Calculated properties

formula & space group & system & method & remark & result \\
\hline
SrPd2As2 (strontium palladium arsenide) & I4/mmm & substitutional La on the Sr site (La_{Sr}), 1/5 substitution & r2SCAN+rVV10 & - & electronic DOS in a window of about ±0.4 eV centered on the Fermi energy 0.395 states/eV per atom \\
HfWN2 & P-6m2 & O substituting for N, 1 in 18 & r2SCAN meta-GGA & - & electronic DOS in a window of about ±0.4 eV centered on the Fermi energy 0.363 states/eV per atom \\
TiVO4 (titanium vanadium oxide) & Pmc21 & - & DFT (PBE) & - & electronic DOS in a window of about ±0.4 eV centered on the Fermi energy 0.223 states/eV per atom; spin polarisation near the Fermi level 76.39 %; largest atomic spin magnetic moment 1.004 μB \\
Si6CGe5 & P3m1 & substitutional Sb on the Ge site (Sb_{Ge}) (site 1 of 5), 1/15 substitution & DFT (PBE) & - & electronic DOS in a window of about ±0.4 eV centered on the Fermi energy 0.110 states/eV per atom \\
TiNbSe2Te2 & Pm & I substituting for Se (next to 1 Nb and 2 Ti), 1 in 8 & optB88-vdW & - & electronic DOS in a window of about ±0.4 eV centered on the Fermi energy 0.573 states/eV per atom \\
Si2CGe & P3m1 & neutral Li in an interstitial position (Li_{i}), 32 atoms/cell & DFT (PBE) & - & electronic DOS in a window of about ±0.4 eV centered on the Fermi energy 0.190 states/eV per atom \\
VMoB4 (vanadium molybdenum boride) & Pmmm & - & r2SCAN+SOC & - & electronic DOS in a window of about ±0.4 eV centered on the Fermi energy 0.424 states/eV per atom \\
Co2NiSi6 & P-3m1 & In substituting for Si (next to 1 Co and 3 Ni), 1 in 24 & r2SCAN meta-GGA & - & electronic DOS in a window of about ±0.4 eV centered on the Fermi energy 0.237 states/eV per atom \\
C1b NiMnSb & - & substitutional Ge on the Sb site (Ge_{Sb}), Ge doping level: 25% & DFT (PBEsol) & - & electronic DOS in a window of about ±0.4 eV centered on the Fermi energy 0.311 states/eV per atom; spin polarisation near the Fermi level 69.03 %; total magnetic moment per cell 15 μB; largest atomic spin magnetic moment 3.564 μB \\
Pt-In compound Pt3In7 & Im-3m & substitutional Ga on the In site (Ga_{In}) (7-fold site), Ga doping level: 7.14% & optB88-vdW & doubtful & electronic DOS in a window of about ±0.4 eV centered on the Fermi energy 0.294 states/eV per atom \\
PbCdTe2 (lead cadmium telluride) & R-3m & neutral Cd-site vacancy (V_{Cd}), 28 atoms/cell & r2SCAN meta-GGA & doubtful & electronic DOS in a window of about ±0.4 eV centered on the Fermi energy 0.292 states/eV per atom \\
TiMo3N4 (titanium molybdenum nitride) & P-6m2 & substitutional Sb on the Mo site (Sb_{Mo}) (site 2 of 2), 1/12 substitution & DFT (PBE) & - & electronic DOS in a window of about ±0.4 eV centered on the Fermi energy 0.419 states/eV per atom \\
A15 V3Al & - & substitutional Ga on the Al site (Ga_{Al}), 1/8 substitution & r2SCAN+rVV10 & - & electronic DOS in a window of about ±0.4 eV centered on the Fermi energy 1.182 states/eV per atom; spin polarisation near the Fermi level -21.02 %; total magnetic moment per cell 14.3 μB; largest atomic spin magnetic moment 0.530 μB \\
MoTiSe2Te2 & P3m1 & neutral Te antisite on the Ti site (Te_{Ti}), 24 atoms/cell & optB88-vdW & - & electronic DOS in a window of about ±0.4 eV centered on the Fermi energy 0.323 states/eV per atom \\
CoSi2 (cobalt silicide) & I4/mmm & substitutional Ni on the Si site (Ni_{Si}), 1-in-16 doping, with -0.8% equibiaxial strain parallel to (001) & DFT (PBE) & - & electronic DOS in a window of about ±0.4 eV centered on the Fermi energy 0.425 states/eV per atom \\
Ca2As5P & Cm & - & r2SCAN meta-GGA & - & electronic DOS in a window of about ±0.4 eV centered on the Fermi energy 0.070 states/eV per atom; CaAs3–CaP3 mixing energy (C2/m endmembers as reference) 7.425 meV atom⁻¹ \\
Ag-Cu-Al compound Ag2CuAl2 & Immm & neutral Cu antisite on the Al site (Cu_{Al}), 35 atoms/cell & DFT-LDA & - & electronic DOS in a window of about ±0.4 eV centered on the Fermi energy 0.299 states/eV per atom \\
R8 Ge & - & neutral Ge vacancy (V_{Ge}) (site 2 of 2), 32 atoms/cell & r2SCAN meta-GGA & - & electronic DOS in a window of about ±0.4 eV centered on the Fermi energy 0.195 states/eV per atom \\
HfTi3N4 (hafnium titanium nitride) & P4/mmm & - & r2SCAN meta-GGA & - & electronic DOS in a window of about ±0.4 eV centered on the Fermi energy 0.406 states/eV per atom \\
covellite CuS & P63/mmc & neutral S vacancy (5-fold site), 36-atom cell & r2SCAN meta-GGA & - & electronic DOS in a window of about ±0.4 eV centered on the Fermi energy 0.377 states/eV per atom \\
Li2GaPTe & P4/mmm & - & DFT (PBE) & doubtful & electronic DOS in a window of about ±0.4 eV centered on the Fermi energy 0.213 states/eV per atom \\
TaNb2MoAs8 & Cm & - & SCAN & - & electronic DOS in a window of about ±0.4 eV centered on the Fermi energy 0.269 states/eV per atom \\
Ba-Pd-Bi compound BaPd2Bi2 & P4/mmm & - & DFT (PBEsol) & - & electronic DOS in a window of about ±0.4 eV centered on the Fermi energy 0.580 states/eV per atom \\
RuB2-type OsB2 & - & substitutional Pt on the Os site (Pt_{Os}), 1/8 substitution & r2SCAN meta-GGA & - & electronic DOS in a window of about ±0.4 eV centered on the Fermi energy 0.253 states/eV per atom \\